Computed values

1. monoclinic ZrO₂ [P2₁/c], F_O-Mg_Zr pair, charge 0, spin 1/2, on the O site with 3 Zr at a mean 2.09 Å, about C1 symmetry, nucleus: Zr with 7 O at 2.03 to 2.26 Å, 2.2 Å from the atom with the most spin: DD-PBE0 on HSE06 geometries (remark: this charge is never the stable one) ⁹¹Zr quadrupole coupling constant CQ 14.7 MHz, Voronoi atomic spin population ρ -0.012 electrons